crystal	symmetry	case	method	remark	result	lab value
Hf4Zr2C5N	Cm	-	DFT-PBEsol	-	V/N 12 Å³ per atom	-
rutile (TiO2)	-	(100) facet, 13.9 Å thick film	DFT-PBEsol	-	calculated minimum direct energy gap 2.184 eV	bulk TiO2 (rutile, P42/mnm): smallest direct gap 3.2 eV
TiSiO4	Cmmm	niobium atom occupying a titanium lattice site (Nb(Ti)), 1 of 4 replaced	DFT-PBE	-	a 6.361 Å; lattice constant b 6.390 Å; unit-cell parameter c 2.809 Å; average distance from the dopant site to its 6 nearest neighbors 1.989 Å; ΔV/V (per-atom volumes) 1.657 %	-
L10 VIr	-	neutral interstitial boron atom (B(i)), 32-atom simulation cell, +0.75% equibiaxial strain parallel to (001)	DFT (LDA)	-	N(E) within ~0.4 eV of EF 0.922 states/eV per atom	-
inverse spinel Cd2SnO4	Imma	phosphorus atom occupying an oxygen lattice site (P(O)) (next to 3 Cd and 1 Sn), 1 of 16 replaced	DFT (r2SCAN)	doubtful: it includes the strain energy of another functional's geometry	substitution energy 5.0 eV	-
zincblende AlP	-	tellurium atom occupying a phosphorus lattice site (Te(P)), 1 of 16 replaced	PET-OMat-S (machine-learned potential)	-	substitution energy 0.9 eV	-
HfZrO4(001) surface	P21/c	10.7 Å thick film	DFT-PBE	-	electron affinity (EA) 2.9 eV	-
KNaMg2F6	P4/mmm	oxygen atom occupying a fluorine lattice site (O(F)) (2-fold site), dopant: O, 8.33%	DFT (r2SCAN)	-	a 3.940 Å; unit-cell parameter c 7.936 Å; average distance from the dopant site to its 2 nearest neighbors 1.994 Å; ΔV/V (per-atom volumes) 1.137 %	-